First-principles data

Crystal  Space group  Theory  Remark  Result
LiTbSe2  R-3m  r2SCAN  4f levels left out  calculated bandgap energy 1.91 eV
GaSb (gallium(III) antimonide)  -  HSEsol  -  magnetic moment per atom 0.00 μ_B/atom
(101)-oriented MoYC2 surface  Pnma  r2SCAN  -  O adsorption energy (r2SCAN) -2.23 eV; N adsorption energy (r2SCAN) -1.03 eV; difference in adsorption energies (N minus O) at the r²SCAN level 1.203 eV
Nb2CuCS2  P3m1  r2SCAN  -  bulk elastic modulus 164 GPa